Simulation summary

Within r2SCAN ΔSCF on r2SCAN+rVV10 geometries, a surface Si atom (bonded to 3 Si, and to C of the adsorbate; 0.4 Å below the adsorbate-free surface's top heavy atom) beside intact adsorbed Co(CO)3(NO) on bare Si(100) p(2×2) surface with tilted dimers (coverage 0.85 × 10¹⁴ cm⁻²) (remark: its lab check passed, but had no case like this) is found to have a core-level Si 2p3/2 binding energy (from the vacuum level of the adsorbate-free surface, calibrated to one measured line) of 104.58 eV, a core-level Si 2p3/2 binding-energy shift (relative to the substrate's own line) of 0.33 eV, an initial-state part of the Si 2p3/2 shift (relative to the substrate's own line) of 0.33 eV and a final-state (screening) part of the Si 2p3/2 shift (relative to the substrate's own line) of 0.00 eV.